Computed values

With r2SCAN+U, we obtain for orthorhombic RbV(HPO3)2 (Cmc21, #36) a hole mass (along b) of 2.0 m_e and a hole mass (along a) of 2.6 m_e.
With DFT-r2SCAN, we obtain for La2Y2Mg (C2/m) a colour CIELAB (L*) of 83, a colour CIELAB (a*) of 0.00, a colour CIELAB (b*) of 1 and a colour CIELAB (C*) of 1.
With r2SCAN+U, we obtain for monoclinic CeTaO4 (P21/c) an elastic constant (C11) of 196 GPa, an elastic constant (C12) of 87.5 GPa, an elastic constant (C13) of 84.3 GPa, an elastic constant (C22) of 277 GPa, an elastic constant (C23) of 126 GPa and an elastic constant (C33) of 265 GPa.
With DFT-r2SCAN, we obtain for monoclinic Y3Rh7As4 (C2/m, #12) an elastic constant (C44) of 80.9 GPa, an elastic constant (C55) of 71.6 GPa, an elastic constant (C66) of 90.5 GPa, an elastic constant (C15) of -13.2 GPa, an elastic constant (C25) of 1.1 GPa and an elastic constant (C35) of 12.0 GPa.